Relaxed structures from a DFT study of the aqueous equilibrium [Ti(C5H7O2)(OH)(H2O)3]²⁺ + C5H8O2 ⇌ [Ti(C5H7O2)2(H2O)2]²⁺ + 2 H2O; ligand, in any protonation state: acetylacetonate

They can include metastable forms and fragments. Learned potentials proposed many of the starting structures.

A dissolved species (10 C, 18 H, 6 O and 1 Ti atoms, charge +2, singlet), relaxed in B3LYP-D4 in a continuum of water:
35
pbc="F F F"
Ti 0.52 0.228 0.212
C -0.215 -3.916 0.027
C -0.206 -2.589 0.699
O 0.153 -1.577 -0.05
C -0.568 -2.399 2.027
C -0.592 -1.125 2.63
C -1.048 -0.931 4.036
O -0.234 -0.063 1.993
H 0.796 -4.131 -0.356
H -0.889 -3.873 -0.845
H -0.535 -4.712 0.709
H -0.881 -3.261 2.613
H -0.242 -0.445 4.609
H -1.33 -1.878 4.511
H -1.906 -0.238 4.037
C -2.765 2.105 -1.683
C -1.35 1.653 -1.584
O -1.06 0.923 -0.544
C -0.385 1.962 -2.543
C 0.934 1.489 -2.457
C 1.945 1.755 -3.517
O 1.332 0.78 -1.45
H -2.937 2.708 -2.582
H -3.423 1.22 -1.69
H -3.018 2.688 -0.782
H -0.676 2.555 -3.408
H 2.809 2.27 -3.065
H 2.314 0.792 -3.907
H 1.533 2.358 -4.335
O 1.028 2.063 1.029
O 2.432 -0.395 0.784
H 1.244 2.169 1.972
H 1.553 2.707 0.523
H 3.136 0.246 0.979
H 2.531 -1.139 1.405

A dissolved species (10 C, 20 H, 7 O and 1 Ti atoms, charge +2, singlet), relaxed in B3LYP-D4 in a continuum of water:
38
pbc="F F F"
Ti 0.248 -0.105 -0.811
C 2.643 2.719 1.411
C 1.442 2.255 0.653
O 1.548 1.11 0.077
C 0.279 3.034 0.562
C -0.784 2.648 -0.251
C -1.983 3.509 -0.471
O -0.784 1.518 -0.887
H 3.516 2.723 0.738
H 2.857 1.996 2.215
H 2.496 3.718 1.839
H 0.238 3.994 1.072
H -1.913 4.452 0.084
H -2.885 2.956 -0.161
H -2.085 3.717 -1.549
C -1.448 -1.114 2.952
C -1.038 -1.39 1.544
O -0.654 -0.356 0.861
C -1.091 -2.666 0.984
C -0.773 -2.899 -0.365
C -0.934 -4.245 -0.991
O -0.344 -1.963 -1.134
H -0.594 -0.673 3.492
H -2.254 -0.362 2.953
H -1.785 -2.023 3.465
H -1.452 -3.494 1.591
H 0.046 -4.58 -1.37
H -1.33 -4.981 -0.282
H -1.606 -4.16 -1.86
O -0.821 -0.128 -2.685
O 1.772 -0.036 -2.287
O 1.783 -1.352 0.141
H -0.748 0.672 -3.232
H -0.657 -0.891 -3.267
H 1.733 -0.637 -3.051
H 2.698 -0.013 -1.99
H 2.571 -0.831 0.371
H 2.095 -2.124 -0.361

A dissolved species (10 C, 18 H, 6 O and 1 Ti atoms, charge +2, singlet), relaxed in B3LYP-D4 in a continuum of water:
35
pbc="F F F"
Ti 0.632 0.441 1.398
C 4.027 0.796 -1.107
C 2.82 0.126 -0.548
O 2.283 0.695 0.488
C 2.303 -1.06 -1.08
C 1.249 -1.754 -0.473
C 0.762 -3.07 -0.973
O 0.652 -1.292 0.581
H 4.79 0.882 -0.315
H 4.437 0.248 -1.964
H 3.759 1.822 -1.409
H 2.794 -1.504 -1.944
H -0.306 -2.971 -1.235
H 0.827 -3.812 -0.161
H 1.331 -3.413 -1.845
C -1.707 1.477 -2.224
C -1.363 0.87 -0.918
O -0.314 1.171 -0.333
C -2.314 -0.134 -0.325
C -2.374 -0.15 1.176
C -3.673 -0.435 1.825
O -1.36 0.064 1.858
H -0.875 2.072 -2.618
H -2.003 0.681 -2.927
H -2.601 2.109 -2.076
H -1.918 -1.129 -0.623
H -4.124 -1.327 1.36
H -4.352 0.407 1.599
H -3.561 -0.559 2.909
O 0.413 2.454 1.859
O 1.127 0.101 3.059
H -3.314 -0.05 -0.767
H 0.769 0.251 3.951
H 0.301 3.147 1.186
H 0.882 2.845 2.616

A dissolved species (10 C, 20 H, 7 O and 1 Ti atoms, charge +2, singlet), relaxed in B3LYP-D4 in a continuum of water:
38
pbc="F F F"
Ti 0.562 0.426 0.949
C -0.134 -3.658 1.916
C -0.3 -2.184 2.072
O 0.436 -1.449 1.297
C -1.178 -1.624 3.003
C -1.284 -0.238 3.199
C -2.169 0.347 4.247
O -0.606 0.603 2.491
H -0.378 -3.938 0.878
H -0.771 -4.216 2.612
H 0.923 -3.921 2.082
H -1.766 -2.288 3.634
H -2.698 -0.427 4.816
H -2.897 1.021 3.764
H -1.561 0.964 4.928
C -0.127 2.02 -4.658
C 0.228 1.467 -3.324
O -0.364 2.011 -2.271
C 1.123 0.419 -3.178
C 1.547 -0.185 -1.975
C 2.435 -1.385 -1.993
O 1.212 0.262 -0.826
H 0.11 3.098 -4.676
H -1.216 1.925 -4.813
H 0.409 1.507 -5.464
H 1.528 0.003 -4.099
H 3.352 -1.157 -1.425
H 2.689 -1.698 -3.012
H 1.924 -2.205 -1.461
O 0.241 2.493 0.58
O 2.111 0.789 1.758
O -1.338 0.246 -0.137
H -0.98 2.721 -2.533
H 0.039 2.674 -0.358
H -0.429 2.959 1.11
H 2.829 1.386 1.489
H -1.349 0.762 -0.964
H -2.153 0.469 0.341

A dissolved species with 12 outer waters (10 C, 42 H, 18 O and 1 Ti atoms, charge +2, singlet), relaxed in B3LYP-D4 in a continuum of water:
71
pbc="F F F"
Ti 1.028 -0.911 -0.89
C 3.842 -1.036 -4.074
C 2.669 -1.509 -3.283
O 2.477 -0.911 -2.147
C 1.842 -2.546 -3.722
C 0.813 -3.076 -2.926
C 0.002 -4.25 -3.366
O 0.529 -2.593 -1.765
H 4.755 -1.148 -3.466
H 3.951 -1.589 -5.014
H 3.723 0.04 -4.284
H 2.054 -3.013 -4.682
H -1.058 -3.949 -3.407
H 0.082 -5.049 -2.611
H 0.32 -4.627 -4.345
C -1.961 0.648 -3.86
C -1.401 -0.082 -2.696
O -0.202 -0.011 -2.417
C -2.342 -0.925 -1.874
C -2.028 -1.004 -0.406
C -3.157 -1.08 0.55
O -0.86 -1.012 0.004
H -1.167 1.108 -4.46
H -2.573 -0.04 -4.465
H -2.65 1.421 -3.475
H -2.233 -1.959 -2.264
H -3.874 -1.847 0.216
H -3.693 -0.115 0.511
H -2.803 -1.276 1.568
O 1.22 1.026 -0.47
O 1.738 -1.464 0.6
H -3.387 -0.637 -2.04
H 1.454 -1.3 1.582
H 1.249 1.74 -1.193
H 1.715 1.386 0.352
O -0.882 0.946 2.925
H -1.603 0.433 3.367
H -1.208 1.248 2.044
O -0.23 4.563 0.997
H 0.658 4.638 0.574
H -0.642 5.436 0.917
O 3.575 0.174 3.165
H 4.203 -0.449 2.768
H 2.727 -0.322 3.223
O -5.108 -1.354 3.477
H -5.143 -2.215 3.031
H -5.408 -0.724 2.803
O 0.676 3.182 3.259
H 0.268 3.777 2.593
H 0.057 2.419 3.316
O -2.524 -0.701 4.334
H -3.413 -0.964 4.007
H -1.968 -1.506 4.282
O -0.632 -2.821 4.149
H -0.384 -3.221 4.998
H -0.862 -3.572 3.578
O 2.457 2.068 1.525
H 1.819 2.455 2.185
H 2.988 1.413 2.042
O 2.329 4.357 -0.05
H 2.633 3.614 0.518
H 3.012 5.042 0.004
O 1.393 2.951 -2.19
H 1.752 3.609 -1.546
H 0.519 3.288 -2.442
O 1.035 -0.946 2.984
H 0.367 -0.208 2.915
H 0.546 -1.682 3.421
O -1.389 2.064 0.432
H -1.065 2.977 0.595
H -0.628 1.619 0.018

A dissolved species with 12 outer waters (10 C, 42 H, 18 O and 1 Ti atoms, charge +2, singlet), relaxed in B3LYP-D4 in a continuum of water:
71
pbc="F F F"
Ti 0.242 -1.232 -0.072
C 2.971 -1.577 -3.279
C 1.843 -2.026 -2.417
O 1.631 -1.315 -1.35
C 1.067 -3.15 -2.706
C 0.074 -3.62 -1.831
C -0.668 -4.887 -2.083
O -0.232 -2.989 -0.747
H 3.892 -1.542 -2.676
H 3.111 -2.237 -4.144
H 2.768 -0.548 -3.62
H 1.292 -3.726 -3.602
H -1.747 -4.663 -2.127
H -0.516 -5.567 -1.229
H -0.348 -5.375 -3.012
C -2.717 0.19 -3.087
C -2.161 -0.491 -1.895
O -0.954 -0.419 -1.627
C -3.093 -1.302 -1.039
C -2.783 -1.291 0.43
C -3.911 -1.37 1.388
O -1.613 -1.281 0.837
H -1.926 0.639 -3.698
H -3.314 -0.53 -3.67
H -3.421 0.964 -2.734
H -2.963 -2.355 -1.369
H -4.486 -2.285 1.164
H -4.591 -0.522 1.21
H -3.553 -1.38 2.424
O 0.43 0.697 0.381
O 1.075 -1.633 1.475
H -4.139 -1.038 -1.228
H 0.932 -1.081 2.279
H -0.043 1.488 -0.069
H 0.479 0.839 1.389
O 1.827 2.87 3.753
H 2.42 2.927 4.518
H 2.355 3.155 2.964
O 3.204 1.386 -0.139
H 3.579 0.592 0.309
H 2.247 1.191 -0.151
O 0.447 4.613 0.721
H -0.022 4.444 1.575
H 1.37 4.321 0.899
O 2.976 3.595 1.396
H 3.777 4.14 1.353
H 3.159 2.788 0.843
O -0.693 3.997 3.182
H 0.156 3.651 3.531
H -1.258 3.199 3.084
O -0.651 2.696 -0.782
H -0.203 2.579 -1.65
H -0.231 3.471 -0.311
O 0.444 0.668 2.945
H -0.501 0.928 3.066
H 0.982 1.402 3.333
O -2.911 1.501 0.224
H -2.198 2.007 -0.227
H -3.731 1.977 0.026
O 1.771 -4.427 1.516
H 1.541 -3.478 1.554
H 1.277 -4.755 0.749
O 0.647 1.622 -2.999
H 0.241 0.797 -2.675
H 1.581 1.545 -2.753
O -2.134 1.604 2.843
H -2.476 1.541 1.914
H -2.876 1.367 3.419
O 3.916 -1.016 1.084
H 3.005 -1.32 1.263
H 4.335 -0.963 1.956

A dissolved species with 12 outer waters (10 C, 42 H, 18 O and 1 Ti atoms, charge +2, singlet), relaxed in B3LYP-D4 in a continuum of water:
71
pbc="F F F"
Ti -0.558 -0.999 -0.041
C -1.329 -5.175 -0.09
C -1.331 -3.811 0.509
O -0.942 -2.847 -0.272
C -1.745 -3.562 1.817
C -1.836 -2.261 2.348
C -2.354 -2.012 3.725
O -1.498 -1.219 1.674
H -0.309 -5.416 -0.431
H -1.978 -5.176 -0.982
H -1.675 -5.933 0.622
H -2.066 -4.401 2.432
H -1.601 -1.438 4.29
H -2.591 -2.943 4.253
H -3.255 -1.381 3.659
C -3.958 0.588 -2.122
C -2.539 0.151 -1.984
O -2.211 -0.381 -0.856
C -1.607 0.305 -3.021
C -0.276 -0.105 -2.903
C 0.689 0.048 -4.03
O 0.188 -0.633 -1.812
H -4.161 1.017 -3.11
H -4.619 -0.275 -1.942
H -4.175 1.331 -1.338
H -1.939 0.737 -3.964
H 1.5 0.725 -3.713
H 1.15 -0.927 -4.25
H 0.205 0.448 -4.928
O -0.127 0.818 0.63
O 1.196 -1.567 0.66
H 0.099 0.962 1.605
H 0.42 1.458 0.025
H 1.858 -0.952 1.141
H 1.534 -2.528 0.688
O 2.805 -0.018 1.928
H 3.181 0.57 1.232
H 2.166 0.523 2.438
O -0.435 3.334 4.237
H 0.177 3.804 4.824
H -0.418 3.836 3.389
O -2.296 2.762 0.548
H -1.792 1.928 0.571
H -2.235 3.047 -0.395
O -0.268 4.258 1.62
H 0.488 3.659 1.516
H -1.036 3.736 1.264
O 1.214 2.278 -0.939
H 1.057 3.248 -0.971
H 2.167 2.125 -0.746
O 3.092 -0.934 -1.829
H 3.282 -0.76 -2.764
H 2.114 -0.911 -1.766
O 0.354 4.914 -1.026
H 0.821 5.728 -1.267
H 0.141 4.983 -0.069
O 4.034 -3.444 -1.146
H 3.714 -2.558 -1.44
H 4.011 -4 -1.94
O 0.499 1.036 3.152
H 0.079 0.291 3.612
H 0.184 1.857 3.618
O 3.683 1.289 -0.323
H 3.601 0.495 -0.907
H 4.568 1.652 -0.477
O 2.104 -3.973 0.664
H 2.511 -4.208 1.512
H 2.857 -3.884 0.02
O -1.903 3.65 -2.05
H -1.587 2.884 -2.554
H -1.09 4.157 -1.826

A dissolved species with 12 outer waters (10 C, 42 H, 18 O and 1 Ti atoms, charge +2, singlet), relaxed in B3LYP-D4 in a continuum of water:
71
pbc="F F F"
Ti -1.206 -0.049 -0.076
C -0.866 -4.281 -0.583
C -1.179 -3.031 0.166
O -1.086 -1.93 -0.504
C -1.568 -3.039 1.511
C -1.886 -1.866 2.206
C -2.376 -1.89 3.614
O -1.781 -0.698 1.658
H 0.17 -4.221 -0.954
H -1.524 -4.348 -1.465
H -0.986 -5.174 0.042
H -1.659 -3.995 2.024
H -1.698 -1.287 4.239
H -2.441 -2.911 4.008
H -3.368 -1.41 3.655
C -4.989 0.572 -1.953
C -3.499 0.55 -1.898
O -2.978 0.153 -0.779
C -2.703 0.931 -2.98
C -1.301 0.922 -2.916
C -0.459 1.349 -4.07
O -0.67 0.55 -1.854
H -5.356 0.915 -2.927
H -5.372 -0.44 -1.743
H -5.368 1.233 -1.156
H -3.186 1.251 -3.901
H 0.147 2.217 -3.762
H 0.244 0.54 -4.324
H -1.065 1.611 -4.945
O -1.169 1.777 0.671
O 0.77 -0.199 0.329
H -0.679 1.976 1.532
H -0.968 2.556 0.005
H 1.32 0.644 0.466
H 1.069 -0.831 1.08
O 1.955 -4.159 1.563
H 2.333 -4.066 0.651
H 2.628 -4.639 2.069
O -0.633 3.633 -0.948
H 0.302 3.48 -1.228
H -0.627 4.491 -0.459
O 2.223 1.876 0.859
H 1.645 2.28 1.542
H 2.202 2.46 0.061
O 1.724 -1.568 2.26
H 1.819 -2.54 2.07
H 2.627 -1.168 2.192
O 0.631 0.045 4.205
H 1.298 0.136 4.902
H 1.002 -0.623 3.58
O 3.96 -0.025 1.947
H 3.469 0.706 1.508
H 4.615 -0.317 1.296
O 2.014 3.136 -1.534
H 2.561 3.902 -1.764
H 2.326 2.393 -2.119
O -0.618 6.002 0.447
H -1.509 6.357 0.594
H -0.256 5.879 1.339
O 2.928 1.058 -3.011
H 2.579 1.086 -3.915
H 2.61 0.198 -2.646
O 0.273 2.297 2.782
H 0.403 1.494 3.36
H -0.004 3.018 3.366
O 1.997 -1.338 -1.916
H 1.537 -0.967 -1.131
H 1.279 -1.592 -2.518
O 2.989 -3.745 -0.933
H 2.744 -4.428 -1.575
H 2.639 -2.902 -1.31

A dissolved species with 12 outer waters (10 C, 44 H, 19 O and 1 Ti atoms, charge +2, singlet), relaxed in B3LYP-D4 in a continuum of water:
74
pbc="F F F"
Ti -0.942 0.753 0.298
C -1.118 5.057 0.889
C -1.654 3.719 0.483
O -0.833 2.742 0.547
C -2.978 3.559 0.038
C -3.437 2.32 -0.4
C -4.81 2.123 -0.958
O -2.698 1.259 -0.365
H -0.736 4.993 1.921
H -0.263 5.312 0.242
H -1.88 5.842 0.822
H -3.637 4.424 -0.008
H -5.389 3.055 -0.961
H -4.728 1.734 -1.986
H -5.336 1.359 -0.364
C -1.501 -1.433 -3.591
C -1.746 -1.019 -2.184
O -0.969 -0.251 -1.612
C -2.98 -1.545 -1.506
C -2.876 -1.744 -0.019
C -3.644 -2.871 0.577
O -2.195 -1.007 0.695
H -0.634 -0.912 -4.013
H -2.409 -1.237 -4.186
H -1.343 -2.524 -3.608
H -3.342 -2.454 -2.001
H -4.681 -2.847 0.206
H -3.201 -3.813 0.209
H -3.612 -2.837 1.672
O 0.75 1.328 -0.631
O -0.976 0.817 2.12
O 0.373 -0.963 0.665
H -3.761 -0.773 -1.657
H 1.352 2.015 -0.19
H 1.309 0.729 -1.215
H -0.914 -0.033 2.622
H 0.135 -1.377 1.536
H 1.357 -0.782 0.735
O 2.384 2.949 0.565
H 2.144 2.694 1.493
H 3.188 2.44 0.333
O -0.448 -1.67 3.122
H -1.139 -2.333 3.269
H 0.217 -1.772 3.856
O 2.986 -0.724 1.058
H 3.352 -1.591 0.749
H 3.468 -0.043 0.531
O 2.271 -2.717 -2.185
H 2.381 -3.203 -3.016
H 1.382 -2.976 -1.825
O 4.176 1.132 -0.585
H 3.65 0.778 -1.343
H 5.109 1.036 -0.827
O 3.025 -0.018 3.651
H 3.929 0.164 3.951
H 3.105 -0.328 2.709
O 2.33 0.023 -2.257
H 2.312 -0.965 -2.273
H 2.046 0.322 -3.154
O 1.417 0.885 -4.697
H 1.846 1.697 -5.012
H 0.483 1.126 -4.596
O 1.449 -1.757 5.024
H 2.105 -1.162 4.58
H 1.894 -2.615 5.098
O -0.092 -3.17 -0.955
H 0.042 -2.407 -0.347
H -0.078 -3.952 -0.384
O 3.936 -3.035 -0.023
H 3.378 -3.028 -0.838
H 3.704 -3.855 0.438
O 1.421 2.175 3.015
H 1.99 1.432 3.319
H 0.585 1.749 2.735

A dissolved species with 12 outer waters (10 C, 44 H, 19 O and 1 Ti atoms, charge +2, singlet), relaxed in B3LYP-D4 in a continuum of water:
74
pbc="F F F"
Ti -0.43 0.625 0.23
C 0.268 4.831 0.834
C -0.505 3.643 0.357
O 0.103 2.515 0.427
C -1.802 3.76 -0.161
C -2.463 2.65 -0.689
C -3.795 2.755 -1.36
O -1.954 1.464 -0.649
H 0.578 4.663 1.878
H 1.187 4.925 0.233
H -0.318 5.756 0.762
H -2.27 4.741 -0.218
H -4.166 3.787 -1.374
H -3.709 2.376 -2.391
H -4.514 2.106 -0.835
C -0.922 -1.428 -3.737
C -1.26 -0.964 -2.366
O -0.43 -0.358 -1.685
C -2.648 -1.241 -1.862
C -2.771 -1.455 -0.378
C -3.817 -2.401 0.096
O -2.044 -0.872 0.425
H 0.083 -1.104 -4.029
H -1.681 -1.049 -4.441
H -0.997 -2.528 -3.758
H -3.114 -2.062 -2.419
H -4.773 -2.178 -0.405
H -3.524 -3.416 -0.225
H -3.921 -2.363 1.187
O 1.545 0.734 -0.382
O -0.839 0.798 2.002
O 0.442 -1.256 0.852
H -3.239 -0.332 -2.091
H 1.752 1.527 -0.979
H 1.938 -0.077 -0.835
H -1.061 -0.029 2.499
H -0.077 -1.601 1.631
H 1.38 -1.211 1.209
O 4.523 -2.204 0.118
H 4.653 -3.164 0.132
H 3.986 -2.001 0.919
O 1.142 1.557 3.756
H 0.384 1.421 3.138
H 0.891 2.295 4.331
O 2.053 2.736 -1.972
H 3.004 2.859 -2.111
H 1.701 2.404 -2.841
O 2.592 -1.352 -1.625
H 3.351 -1.682 -1.08
H 1.913 -2.065 -1.565
O 2.808 -0.441 -4.192
H 2.611 -1.178 -4.789
H 2.769 -0.827 -3.282
O 2.822 -1.234 2.047
H 2.5 -1.37 2.966
H 3.08 -0.278 2.021
O 1.49 -1.089 4.499
H 1.397 -0.11 4.414
H 1.791 -1.255 5.405
O 3.176 1.478 1.855
H 2.517 1.657 2.562
H 2.632 1.387 1.047
O 1.067 1.655 -4.249
H 1.639 0.846 -4.277
H 0.18 1.327 -4.037
O -2.797 -3.492 3.708
H -2.789 -4.235 3.084
H -2.745 -3.908 4.583
O 0.563 -3.189 -1.133
H 0.902 -4.013 -0.751
H 0.41 -2.596 -0.363
O -0.834 -1.672 3.133
H -0.113 -1.647 3.799
H -1.499 -2.351 3.397
